* rutile cell of 8 TiO2 formula units with substitution of 1 Nd for Ti and 1 F for O, lowest-energy config. found, stress = 0, SG P1, ideal rutile axes, a ≤ b: PBEsol on r2SCAN+rVV10 geometries (remark: not checked against measurements; the rutile cell is partly reconstructed) a-axis Born effective charge averaged over the Ti atoms 5.23 e, average Born dynamical charge of Ti along b 5.23 e, avg. Ti Born effective charge (BEC, cc component) 6.31 e, a-axis Born effective charge averaged over the Nd atoms 4.25 e, average Born dynamical charge of Nd along b 3.95 e, avg. Nd Born effective charge (BEC, cc component) 4.83 e
* Al/Sb co-substituted rutile TiO2 (2 Al and 2 Sb per 8 f.u., each replacing one Ti), lowest arrangement found, stress-free, space group Cmmm, the ideal rutile cell's axes a ≤ b: PBEsol on r2SCAN+rVV10 geometries (remark: not checked against measurements) a-axis Born effective charge averaged over the Ti atoms 4.70 e, average Born dynamical charge of Ti along b 4.70 e, avg. Ti Born effective charge (BEC, cc component) 7.40 e, a-axis Born effective charge averaged over the Al atoms 3.79 e, average Born dynamical charge of Al along b 3.79 e, avg. Al Born effective charge (BEC, cc component) 3.38 e